Computed values

ZrZn3(0001) surface (space group No. 194), slab thickness = 6.5 Å; LDA (remark: doubtful: it includes the strain energy of another functional's geometry); surface energy: 1.77 J/m²